crystal & case & theory & remark & Mo Bader charge (ground state) [e] & Mo Bader charge (core-hole state, incl. hole charge) [e] & spread of the Mo 3d5/2 initial-state shifts across like atoms (highest minus lowest) [eV] \\
\hline
pristine Mo(110) & surface Mo atom (bonded to 10 Mo, and to N of the adsorbate; 0.1 Å above the adsorbate-free surface's top heavy atom; one of 3 alike) beside reacted Ta(NMe2)5 (split into C8H24N4Ta (on Mo) and C2H6N (on Mo)), coverage = 0.89/nm2 & r²SCAN on r²SCAN+rVV10 geometries & other products may be lower & 0.17 & -0.29 & 0.08 \\